DFT results

| Crystal | Space group | System | Theory | Result |
|---|---|---|---|---|
| zinc-blende InP | F-43m | O on P's site next to Sn on In's site, charge 0, C3v symmetry, atom: the defect's O, with 3 In as neighbours | r²SCAN | Einstein frequency along the stiffest axis (all other atoms fixed) 405 1/cm; ν̃_E (intermediate-stiffness axis, all other atoms fixed) 405 1/cm; lowest principal Einstein frequency of the atom with the rest of the lattice held fixed 190 1/cm |
| aluminium nitride (AlN) | - | complex formed by a Mg-for-Al substitution and a Si-for-Al substitution, charge +1, C1 symmetry, atom: the defect's Si, with 4 N as neighbours | HSE06 at r2SCAN's lattice | Einstein frequency along the stiffest axis (all other atoms fixed) 588 1/cm |